{"compound": "Zr5Mg4", "space_group": "I4/mmm, no. 139", "method": "DFT-r2SCAN", "⟨V_Bader⟩(Mg) [Å^3]": 9.3, "⟨V_Bader⟩(Zr) [Å^3]": 33.2}
{"compound": "Mn6V5Ti", "space_group": "Cmmm, no. 65", "method": "DFT-r2SCAN", "⟨V_Bader⟩(Ti) [Å^3]": 10.2, "⟨V_Bader⟩(V) [Å^3]": 11.5, "⟨V_Bader⟩(Mn) [Å^3]": 15.1}
{"compound": "Y6Co2Sn", "space_group": "Immm", "method": "DFT-r2SCAN", "⟨V_Bader⟩(Y) [Å^3]": 21.8, "⟨V_Bader⟩(Co) [Å^3]": 27.3, "⟨V_Bader⟩(Sn) [Å^3]": 46.3}
{"compound": "GaAuNbTi", "space_group": "Pmmm, no. 47", "method": "DFT-r2SCAN", "⟨V_Bader⟩(Ti) [Å^3]": 10.6, "⟨V_Bader⟩(Nb) [Å^3]": 16.3, "⟨V_Bader⟩(Au) [Å^3]": 22.8, "⟨V_Bader⟩(Ga) [Å^3]": 16.2}
{"compound": "Sr2La3Ti2O10", "space_group": "Pm", "method": "r²SCAN+U", "⟨V_Bader⟩(Sr) [Å^3]": 16.4, "⟨V_Bader⟩(La) [Å^3]": 17.9, "⟨V_Bader⟩(Ti) [Å^3]": 7.1, "⟨V_Bader⟩(O) [Å^3]": 13.5}
{"compound": "SnPtRuMg", "space_group": "Pmmm, no. 47", "method": "DFT-r2SCAN", "⟨V_Bader⟩(Mg) [Å^3]": 5.1, "⟨V_Bader⟩(Ru) [Å^3]": 19.9, "⟨V_Bader⟩(Pt) [Å^3]": 22.9, "⟨V_Bader⟩(Sn) [Å^3]": 16.2}
{"compound": "SnAuNa4", "space_group": "Fmmm, no. 69", "method": "DFT-r2SCAN", "⟨V_Bader⟩(Na) [Å^3]": 11.3, "⟨V_Bader⟩(Au) [Å^3]": 40.5, "⟨V_Bader⟩(Sn) [Å^3]": 66.4}
{"compound": "AgRu2Zr3", "space_group": "P4/mmm, no. 123", "method": "DFT-r2SCAN", "⟨V_Bader⟩(Zr) [Å^3]": 14.1, "⟨V_Bader⟩(Ru) [Å^3]": 22.2, "⟨V_Bader⟩(Ag) [Å^3]": 23.1}
{"compound": "IrBa3O5", "space_group": "Immm, no. 71", "method": "DFT-r2SCAN", "⟨V_Bader⟩(Ba) [Å^3]": 23.6, "⟨V_Bader⟩(Ir) [Å^3]": 12.0, "⟨V_Bader⟩(O) [Å^3]": 13.4}
{"compound": "Li2Rb2P2S6", "space_group": "C2/m, no. 12", "method": "r²SCAN+rVV10", "⟨V_Bader⟩(Rb) [Å^3]": 28.6, "⟨V_Bader⟩(Li) [Å^3]": 3.9, "⟨V_Bader⟩(P) [Å^3]": 11.2, "⟨V_Bader⟩(S) [Å^3]": 35.2}
{"compound": "C12H17NO6", "space_group": "P2_1, no. 4", "method": "r²SCAN+rVV10", "⟨V_Bader⟩(C) [Å^3]": 8.7, "⟨V_Bader⟩(H) [Å^3]": 4.9, "⟨V_Bader⟩(O) [Å^3]": 16.3, "⟨V_Bader⟩(N) [Å^3]": 12.4}
{"compound": "Cu4Mg8Y", "space_group": "I4/mmm, no. 139", "method": "DFT-r2SCAN", "⟨V_Bader⟩(Y) [Å^3]": 19.9, "⟨V_Bader⟩(Mg) [Å^3]": 9.0, "⟨V_Bader⟩(Cu) [Å^3]": 36.2}